compound  space group  method  result
Ra2AgReO6  Fm-3m  r2SCAN  total magnetic moment per atom 0.00 μB/atom
RbRhF3  Pm-3m  r2SCAN  cell volume per atom 15.3 A^3/atom
LiMo2O4  P21  r2SCAN+U  maximum local magnetic moment 1.67 μ_B; μ_0M 0.72 T; energy by which FM order is favored over the best competing order 1 meV per magnetic atom
Ni3HgGeS2  R-3m  r2SCAN  formation energy -0.24 eV per atom